First-principles data

CaNi5P3 (Cmcm, no. 63)
functional: DFT (r2SCAN)
unscreened free-carrier plasma energy ħω_p: 2.55 eV
lowest unscreened intraband plasma energy over electric-field directions: 2.20 eV
lowest-energy plasmon: 18.75 eV
plasmonic figure of merit −ε′/ε″ at 633 nm: 0.05
absorptance averaged over the solar spectrum in the opaque limit: 44 %
daylight transmittance of a 10 nm film: 28 %

BaRh12P6 (R-3m, no. 166)
functional: DFT (r2SCAN)
unscreened free-carrier plasma energy ħω_p: 2.46 eV
lowest-energy plasmon: 22.51 eV
absorptance averaged over the solar spectrum in the opaque limit: 49 %
daylight transmittance of a 10 nm film: 26 %
hyperbolic bandwidth: 0.00 eV
mean interband ε″ (800–2500 nm): 31

IrPdZnIn (Pmmm, no. 47)
functional: DFT (r2SCAN)
unscreened free-carrier plasma energy ħω_p: 5.25 eV
lowest unscreened intraband plasma energy over electric-field directions: 4.51 eV
lowest-energy plasmon: 13.20 eV
plasmonic figure of merit −ε′/ε″ at 633 nm: 0.18
absorptance averaged over the solar spectrum in the opaque limit: 41 %
daylight transmittance of a 10 nm film: 27 %

Pt3Bi2 (Ibam, no. 72)
functional: DFT (r2SCAN)
unscreened free-carrier plasma energy ħω_p: 3.88 eV
lowest unscreened intraband plasma energy over electric-field directions: 3.44 eV
lowest-energy plasmon: 13.72 eV
plasmonic figure of merit −ε′/ε″ at 633 nm: 0.22
absorptance averaged over the solar spectrum in the opaque limit: 38 %
daylight transmittance of a 10 nm film: 25 %

Y2Ni2In3 (C2/m, no. 12)
functional: DFT (r2SCAN)
unscreened free-carrier plasma energy ħω_p: 3.78 eV
lowest unscreened intraband plasma energy over electric-field directions: 3.55 eV
lowest-energy plasmon: 12.89 eV
plasmonic figure of merit −ε′/ε″ at 633 nm: 0.07
absorptance averaged over the solar spectrum in the opaque limit: 42 %
daylight transmittance of a 10 nm film: 27 %

Zr8C3As2N3 (P-3m1, no. 164)
functional: DFT (r2SCAN)
unscreened free-carrier plasma energy ħω_p: 2.93 eV
lowest unscreened intraband plasma energy over electric-field directions: 1.54 eV
lowest-energy plasmon: 20.08 eV
plasmonic figure of merit −ε′/ε″ at 633 nm: 0.42
absorptance averaged over the solar spectrum in the opaque limit: 42 %
daylight transmittance of a 10 nm film: 36 %

Y4Sb2AsSe (P2/m, no. 10)
functional: r2SCAN+rVV10
unscreened free-carrier plasma energy ħω_p: 3.67 eV
lowest-energy plasmon: 0.98 eV
extent of the optically clear region above the plasmon energy: 0.03 eV
absorptance averaged over the solar spectrum in the opaque limit: 63 %
daylight transmittance of a 10 nm film: 42 %
hyperbolic bandwidth: 0.00 eV

Ni5SbP (P4/mmm, no. 123)
functional: DFT (r2SCAN)
unscreened free-carrier plasma energy ħω_p: 4.39 eV
lowest unscreened intraband plasma energy over electric-field directions: 4.30 eV
plasmonic figure of merit −ε′/ε″ at 633 nm: 0.26
absorptance averaged over the solar spectrum in the opaque limit: 42 %
daylight transmittance of a 10 nm film: 31 %
mean interband ε″ (800–2500 nm): 30

PtAu2Sn2Ge2 (C2/m)
functional: DFT (r2SCAN)
unscreened free-carrier plasma energy ħω_p: 5.96 eV
lowest unscreened intraband plasma energy over electric-field directions: 4.77 eV
lowest-energy plasmon: 15.27 eV
plasmonic figure of merit −ε′/ε″ at 633 nm: 0.56
absorptance averaged over the solar spectrum in the opaque limit: 30 %
daylight transmittance of a 10 nm film: 19 %

Pd2AuAl2 (P4/mbm, no. 127)
functional: DFT (r2SCAN)
unscreened free-carrier plasma energy ħω_p: 6.00 eV
lowest unscreened intraband plasma energy over electric-field directions: 5.75 eV
lowest-energy plasmon: 15.31 eV
absorptance averaged over the solar spectrum in the opaque limit: 39 %
daylight transmittance of a 10 nm film: 24 %
hyperbolic bandwidth: 0.00 eV

Rb3Cu8S6 (C2/m, no. 12)
functional: DFT (r2SCAN)
unscreened free-carrier plasma energy ħω_p: 1.47 eV
lowest unscreened intraband plasma energy over electric-field directions: 0.46 eV
lowest-energy plasmon: 12.73 eV
absorptance averaged over the solar spectrum in the opaque limit: 79 %
daylight transmittance of a 10 nm film: 74 %
hyperbolic bandwidth: 0.36 eV

Ru2ZnP (Cmcm, no. 63)
functional: DFT (r2SCAN)
unscreened free-carrier plasma energy ħω_p: 4.17 eV
lowest unscreened intraband plasma energy over electric-field directions: 3.45 eV
lowest-energy plasmon: 21.75 eV
absorptance averaged over the solar spectrum in the opaque limit: 50 %
daylight transmittance of a 10 nm film: 29 %
hyperbolic bandwidth: 0.00 eV